Simulation summary

| Crystal | Symmetry | System | Method | Remark | Valence band maximum below the vacuum level [eV] |
|---|---|---|---|---|---|
| Sn₃S₄Se₂ | - | 2D form | PBEsol+D3 | - | 6.23 |
| β-Sr₂GeN₂(110) slab | - | 9.7 Å film | DFT-PBEsol | - | 2.71 |
| V₂SnO₆(112̄0) slab | No. 162 | 4.9 Å film | hybrid DFT (HSE06) | doubtful: this k-mesh is coarse for a metal | 7.26 |
| Sr₃CoC₃N₃(0001) slab | No. 176 | 5.3 Å film | GAM | - | 2.34 |
| SnTeS₄ | - | neutral vacancy on the tellurium sublattice in a sheet, 36-atom cell | hybrid DFT (HSE06) | - | 6.49 |
| TiMo₄S₈Se₂ | - | tungsten-for-molybdenum substitution (site 2 of 4) in a sheet, 1 in 8 | hybrid DFT (HSE06) | doubtful | 5.95 |
| HfPt3S8 | C2/m | sheet, 1 layer | HSE06+D3 | - | 6.83 |
| ScSe₂ | - | titanium-for-scandium substitution in a sheet, 1 in 12 | r2SCAN+D3(BJ) | - | 5.73 |